Calculated properties

An O atom (neighbours Ga at 1.92 Å (which has 4 O), Zn at 1.97 Å (4 O), In at 2.13 Å (5 O), Zn at 2.25 Å (5 O); 2.48 Å from the defect) at an O vacancy (charge 0; the missing O was bonded to 3 In and 1 Ga; nearest metals Ga at 1.8 Å, In at 2.0 Å, In at 2.3 Å, In at 2.6 Å and Ga at 3.6 Å) in glassy InGaZnO4 (1 eV broadening, energy scale calibrated to ZnO's measured peak) was studied in r²SCAN with a full core hole (remark: not checked against measurements; a learned potential made the glass; it may ionize in a larger cell), where its absolute height of the 1st of 3 peaks in the oxygen K-edge absorption spectrum equals 0.69 Mb, its absolute height of the 2nd of 3 peaks in the oxygen K-edge absorption spectrum equals 1.04 Mb and its O K-edge NEXAFS cross section at the 3rd of 3 maxima equals 0.56 Mb.